Computed values

r2SCAN-D4//ωB97X-D3(BJ) predicts that the gas-phase dissociation GaMe2(NHtBu) → GaMe2 + NHtBu (remark: not checked against measurements) has a bond dissociation energy at 0 K of 3.47 eV.
rev-vdW-DF2//r2SCAN+rVV10 predicts that the ligand transfer Cl* + Zn(C2H5)2 → C2H5* + ZnCl(C2H5), which hands C2H5 to a top Hf atom (originally bonded to 4 O and 3 Cl) on chlorinated monoclinic HfO2(-111), with 9.2 Cl per nm² (1.31 nm² cell) (remark: not checked against measurements; includes the strain of a crowded layer) has an adsorption energy before reaction (negative if bound) of -0.46 eV.